## rhombohedral Ti6NO (R-3, No. 148), F_O, site fraction 1/4
r2SCAN meta-GGA results
lattice parameter a: 5.139 angstrom
unit cell dimension c: 14.45 angstrom
⟨d_NN⟩ (dopant site, 6-fold coordination): 2.152 angstrom
ΔV_atom/V_atom: 0.642 %

## tetragonal intermetallic HfPt9Sn2 (P4/mmm, No. 123), Cu_Pt (site 3 of 4), site fraction 1/36
r2SCAN meta-GGA results
lattice parameter a: 4.014 angstrom
unit cell dimension c: 12.06 angstrom
⟨d_NN⟩ (dopant site, 12-fold coordination): 2.820 angstrom
ΔV_atom/V_atom: -0.338 %

## tetragonal manganese silicide (MnSi2) (I4/mmm, No. 139)
DFT (PBEsol) results
lattice parameter a: 3.072 angstrom
unit cell dimension c: 7.316 angstrom
ρ_calc: 5.344 g/cm³
mean NN distance: 2.411 angstrom
avg. distance from Si to its 10 NNs: 2.484 angstrom
lab value: MnSi2 (tetragonal): density 5.24 g/cm³

## CaAl2Se4 (Cccm), Zn substituting for Al, 1 in 12
r2SCAN meta-GGA results
lattice parameter a: 6.262 angstrom
b: 10.65 angstrom
unit cell dimension c: 10.64 angstrom
⟨d_NN⟩ (dopant site, 4-fold coordination): 2.453 angstrom
ΔV_atom/V_atom: -0.384 %

## SrLaAsS (R3m)
HSE06 hybrid DFT results
lattice parameter a: 4.343 angstrom
unit cell dimension c: 21.20 angstrom
ρ_calc: 4.798 g/cm³
mean NN distance: 3.032 angstrom
closest atom–atom distance: 2.986 angstrom

## rhombohedral potassium zinc phosphide (KZn4P3) (R-3m, No. 166), Se_P (6-fold site), site fraction 1/12
r2SCAN meta-GGA results
lattice parameter a: 4.047 angstrom
unit cell dimension c: 34.30 angstrom
⟨d_NN⟩ (dopant site, 6-fold coordination): 2.709 angstrom
ΔV_atom/V_atom: 1.790 %

## orthorhombic calcium scandium hafnium nitride (CaScHf2N4) (Imma, No. 74)
r2SCAN meta-GGA results
lattice parameter a: 6.464 angstrom
b: 6.540 angstrom
unit cell dimension c: 9.193 angstrom
ρ_calc: 8.512 g/cm³
mean NN distance: 2.253 angstrom
closest atom–atom distance: 2.206 angstrom

## Cd2Zn5S7 (R3m), N substituting for S (site 5 of 7), 1 in 21
r2SCAN meta-GGA results
lattice parameter a: 3.854 angstrom
unit cell dimension c: 67.37 angstrom
⟨d_NN⟩ (dopant site, 4-fold coordination): 1.981 angstrom
ΔV_atom/V_atom: -2.377 %

## orthorhombic intermetallic Ba4Ni (Fdd2, No. 43)
r2SCAN meta-GGA results
lattice parameter a: 14.93 angstrom
b: 15.21 angstrom
unit cell dimension c: 9.159 angstrom

## rhombohedral ordered In0.25Al0.75P0.5Sb0.5 (R3m, No. 160)
HSE06 hybrid DFT results
lattice parameter a: 4.192 angstrom
unit cell dimension c: 41.03 angstrom
ρ_calc: 3.999 g/cm³
mean NN distance: 2.483 angstrom
closest atom–atom distance: 2.359 angstrom

## tetragonal strontium copper fluoride (SrCuF4) (I4/mcm, No. 140), Cr_Cu, site fraction 1/4
r2SCAN meta-GGA results
lattice parameter a: 5.667 angstrom
unit cell dimension c: 10.66 angstrom
⟨d_NN⟩ (dopant site, 4-fold coordination): 1.947 angstrom
ΔV_atom/V_atom: 0.900 %

## orthorhombic Sc4Sb3Te (Cmmm, No. 65)
r2SCAN meta-GGA results
lattice parameter a: 8.322 angstrom
b: 11.77 angstrom
unit cell dimension c: 4.159 angstrom

## rhombohedral intermetallic MnPt2Al4 (R-3m, No. 166)
DFT (PBEsol) results
lattice parameter a: 4.216 angstrom
unit cell dimension c: 20.32 angstrom
ρ_calc: 8.806 g/cm³
mean NN distance: 2.538 angstrom
closest atom–atom distance: 2.525 angstrom

## W4MoGe5Si5 (P1), As substituting for Ge (next to 2 Ge, 3 Si and 5 W), 1 in 10
r2SCAN meta-GGA results
lattice parameter a: 4.625 angstrom
b: 6.537 angstrom
unit cell dimension c: 8.008 angstrom
⟨d_NN⟩ (dopant site, 10-fold coordination): 2.681 angstrom
ΔV_atom/V_atom: 0.211 %

## cubic ordered Mg0.75Zn0.25S (P-43m, No. 215), Cl_S, site fraction 1/16
r2SCAN meta-GGA results
lattice parameter a: 5.631 angstrom
⟨d_NN⟩ (dopant site, 4-fold coordination): 2.656 angstrom
ΔV_atom/V_atom: 1.981 %

## orthorhombic Ti5Si2Bi (Fmmm, No. 69), Pb_Si, site fraction 1/8
r2SCAN meta-GGA results
lattice parameter a: 9.481 angstrom
b: 9.547 angstrom
unit cell dimension c: 12.23 angstrom
⟨d_NN⟩ (dopant site, 9-fold coordination): 2.774 angstrom
ΔV_atom/V_atom: 2.289 %

## hexagonal thulium platinum phosphide (TmPtP) (P-6m2, No. 187)
DFT (PBEsol) results
lattice parameter a: 4.059 angstrom
unit cell dimension c: 3.915 angstrom

## SbSeI (Pnma), Te substituting for I, 12.5% Te
r2SCAN+D3(BJ) results
lattice parameter a: 8.845 angstrom
b: 4.145 angstrom
unit cell dimension c: 10.46 angstrom
⟨d_NN⟩ (dopant site, 2-fold coordination): 3.001 angstrom
ΔV_atom/V_atom: -0.395 %

## rhombohedral yttrium scandium aluminum oxide (Y2ScAlO6) (R-3, No. 148), Pb_Sc, site fraction 1/4
r2SCAN meta-GGA results
lattice parameter a: 5.555 angstrom
unit cell dimension c: 13.16 angstrom
⟨d_NN⟩ (dopant site, 6-fold coordination): 2.271 angstrom
ΔV_atom/V_atom: 3.321 %

## BeHgS2 (R3m), Ga substituting for Hg, 1 in 13
r2SCAN meta-GGA results
lattice parameter a: 3.734 angstrom
unit cell dimension c: 19.36 angstrom
⟨d_NN⟩ (dopant site, 4-fold coordination): 2.294 angstrom
ΔV_atom/V_atom: -0.822 %

## tetragonal ordered Cd0.625Hg0.375Te (P-4, No. 81), Zn_Cd (site 2 of 4), site fraction 1/10
r2SCAN meta-GGA results
lattice parameter a: 6.538 angstrom
unit cell dimension c: 13.06 angstrom
⟨d_NN⟩ (dopant site, 4-fold coordination): 2.677 angstrom
ΔV_atom/V_atom: -1.297 %

## cubic intermetallic UV2 (Fd-3m, No. 227)
r2SCAN meta-GGA results
lattice parameter a: 7.266 angstrom

## CsCl-type PdAl, Nb_Al, site fraction 1/16
r2SCAN meta-GGA results
lattice parameter a: 3.067 angstrom
⟨d_NN⟩ (dopant site, 8-fold coordination): 2.698 angstrom
ΔV_atom/V_atom: 1.545 %

## tetragonal PuOF (P4/nmm, No. 129), Cl_O, site fraction 1/8
DFT (PBEsol) results
lattice parameter a: 3.996 angstrom
unit cell dimension c: 5.698 angstrom
⟨d_NN⟩ (dopant site, 4-fold coordination): 2.539 angstrom
ΔV_atom/V_atom: 5.464 %